Computed values

When the N_O–Sc_Hf complex in hafnium dioxide (HfO2) in Pca2_1 (charge +3, spin 1/2, on the O site with 3 Hf at a mean 2.10 Å, about C1 symmetry, nucleus: Hf with 6 O at 2.04 to 2.23 Å and 1 N at 2.30 Å, 2.3 Å from the atom with the most spin) is calculated with HSE06 (remark: the electron may be partly the host's own), the Voronoi spin population of the atom is 0.003 electrons and the d contribution to the site's PAW-sphere spin magnetisation is 0.003 electrons.

When interstitial Mo in 4H-SiC in P63mc (4H polytype, charge +1, spin 1/2, about C3v symmetry, nucleus: Mo with 6 Si at 2.19 to 2.57 Å and 6 C at 2.19 to 2.31 Å, part of the defect and with the most spin) is calculated with r²SCAN on HSE06 geometries, the Voronoi spin population of the atom is 0.584 electrons.